Calculated properties

LDA predicts that CaTiO3 perovskite, 1 Ca replaced by K and 1 Ti replaced by Ta, 8 formula units (single quasirandom atomic arrangement, relaxed to σ_ij = 0) (remark: not checked against measurements; the perovskite cell's tilts and polarity may come from its cation order) has an E_form from 0.875 perovskite-type CaTiO3 and 0.125 perovskite-type KTaO3 of 88.4 meV per formula unit.